Compound; Symmetry; System; Functional; Result
HfCoNi₄; F4̄3m, cubic; -; PBEsol; "density of states within about 0.4 eV of the Fermi level 1.286 states/eV per atom; spin polarisation near the Fermi level -46.77 %; largest spin moment on one atom 1.540 μB"
(1 1 0)-oriented Cu₈Si surface; I4/mmm, tetragonal; 16.0 Å thick; PBEsol; surface energy 1.8 J/m²